LAK on r2SCAN geometries gives an O atom (bonded to 1 In, 1 Ga and 1 Zn; 2.72 Å from the defect) at an O vacancy holding one H (charge -1; as H on metal; the missing O was bonded to 1 In, 2 Ga and 1 Zn; nearest metals Ga at 1.8 Å, Ga at 2.1 Å, In at 2.3 Å, Zn at 2.4 Å and In at 3.7 Å) in non-crystalline InGaZnO4 (remark: such values missed their lab check; a learned potential made the glass; metals trap two of the electrons, and in HSE06 such forms are almost never as stable as charge +1) a NQCC C_Q for ¹⁷O of 3.60 MHz.